Calculated properties

formula	space group	method	computed band gap [eV]
NbPtSe$_{2}$Te$_{2}$	P2/m, No. 10	PBE+D3(BJ)	0.00